| formula | space group | functional | atomic volume [Å³ per atom] |
|---|---|---|---|
| Cd6Se4TeS | Cm | PET-OMat-S (machine-learned potential) | 30.2 |
| Ga<sub>4</sub>AsBi<sub>3</sub> | #160 | DFT-PBEsol | 29.4 |